Computed values

| formula | space group | theory | electrons per atom (filled shells, Ag 4d) | band centre from the Fermi level (filled shells, Ag 4d) [eV] | electrons per atom (filled shells, Bi 6s) | band centre from the Fermi level (filled shells, Bi 6s) [eV] | electrons per atom (filled shells, Bi 6p) | electrons per atom (filled shells, Sb 5s) |
|---|---|---|---|---|---|---|---|---|
| Ag₂BiSbSe₄ | I4̄m2 | r²SCAN | 9.9 | -3.66 | 1.9 | -11.11 | 2.3 | 1.9 |